Computed values

orthorhombic Ru$_{3}$CN$_{2}$ (space group No. 38), using the Ta$_{3}$CN$_{2}$ cell parameters
functional: DFT (r2SCAN)
mean distance to the nearest neighbour: 1.956 Å
mean distance from the Ru site to its first shell of neighbours: 2.170 Å

orthorhombic Al$_{3}$PAs$_{2}$ (space group No. 44), using the Ga$_{3}$PAs$_{2}$ cell parameters
functional: DFT-PBE
mean distance to the nearest neighbour: 2.423 Å
mean distance from the Al site to its 4 nearest neighbours: 2.453 Å

hexagonal CoAg$_{3}$ (space group No. 187), (0001)-plane biaxial strain: +2%, cell clamped out of plane
functional: DFT-PBE
mean distance to the nearest neighbour: 2.792 Å
shortest distance from Ag to its first shell of neighbours: 2.762 Å
longest distance from Ag to its first shell of neighbours: 2.994 Å

trigonal TiAsCl (space group No. 156), (0001)-plane biaxial strain: +1%, cell clamped out of plane
functional: PBE+D3(BJ)
mean distance to the nearest neighbour: 2.508 Å
shortest distance from As to its first shell of neighbours: 2.480 Å
longest distance from As to its first shell of neighbours: 2.480 Å

ZrSnSSe$_{3}$, 2D sheet
functional: DFT-PBEsol
mean distance to the nearest neighbour: 2.602 Å
height between the outermost atoms: 3.146 Å
lattice constant a: 3.692 Å
lattice constant b: 6.624 Å
mean distance from the Zr site to its 6 nearest neighbours: 2.651 Å

orthorhombic GaB$_{3}$N$_{2}$As$_{2}$ (space group No. 38), using the GaB$_{3}$N$_{2}$P$_{2}$ cell parameters
functional: DFT-PBEsol
mean distance to the nearest neighbour: 1.768 Å
mean distance from the As site to its 4 nearest neighbours: 2.036 Å

MnP-type nickel monosilicide, (010)-plane biaxial strain: -2.4%, cell clamped out of plane
functional: DFT-PBEsol
mean distance to the nearest neighbour: 2.240 Å
shortest distance from Ni to its first shell of neighbours: 2.240 Å
longest distance from Ni to its first shell of neighbours: 2.597 Å

monoclinic sodium cobalt oxide (space group No. 12), using the NaFeO$_{2}$ cell parameters
functional: DFT-PBE
mean distance to the nearest neighbour: 2.111 Å
mean distance from the Co site to its 6 nearest neighbours: 2.009 Å

monoclinic aluminium oxide (space group No. 12), using the Ga$_{2}$O$_{3}$ cell parameters
functional: DFT-PBE
mean distance to the nearest neighbour: 1.862 Å
mean distance from the Al site to its first shell of neighbours: 1.957 Å

orthorhombic BaPbSn$_{2}$O$_{6}$ (space group No. 38), (001)-plane biaxial strain: +1%, cell clamped out of plane
functional: DFT-PBEsol
mean distance to the nearest neighbour: 2.170 Å
shortest distance from O to its first shell of neighbours: 2.048 Å
longest distance from O to its first shell of neighbours: 2.091 Å

rhombohedral BaMgSeTe (space group No. 160), using the BaMgSTe cell parameters
functional: DFT-PBE
mean distance to the nearest neighbour: 2.989 Å
mean distance from the Se site to its 6 nearest neighbours: 3.050 Å

Bi3Te2Se (space group P3m1), -2.4% biaxial strain in the (0001) plane, other dimensions held
functional: PBE+D3(BJ)
mean distance to the nearest neighbour: 3.018 Å
shortest distance from Bi to its first shell of neighbours: 2.876 Å
longest distance from Bi to its first shell of neighbours: 3.220 Å